DFT results

CdSbTe2Cl (space group C2/m) by DFT (PBEsol) -> lowest zone-center optical phonon frequency (negative if imaginary) 20.33 1/cm
Ta2AuAl (space group I4/mmm) by PET-MAD-S 1.6 (machine-learned potential) -> lowest zone-center optical phonon frequency (negative if imaginary) 88.77 1/cm
RuAg3Cu4 (space group P2/m) by DFT (PBEsol) -> lowest zone-center optical phonon frequency (negative if imaginary) 52.52 1/cm
Ni6RhCo (space group P4/mmm) by MACE-MPA-0 (machine-learned potential) -> lowest zone-center optical phonon frequency (negative if imaginary) 126.5 1/cm
Fe4Ni3 (space group I4/mmm) by EAM (force field) (remark: doubtful: it relaxed to a cell whose proportions differ from the given one's by over 8%) -> lowest zone-center optical phonon frequency (negative if imaginary) 115.8 1/cm
Au5NiSb (space group P4/mmm) by HSE06 hybrid DFT -> lowest zone-center optical phonon frequency (negative if imaginary) 47.12 1/cm
niccolite (nickel arsenide), +3% biaxial strain in (10-10), no Poisson relaxation by PET-OMat-S (machine-learned potential) -> lowest zone-center optical phonon frequency (negative if imaginary) 96.36 1/cm
Cu2NiSn3 (space group Cmmm) by PET-OMat-S (machine-learned potential) -> lowest zone-center optical phonon frequency (negative if imaginary) 58.18 1/cm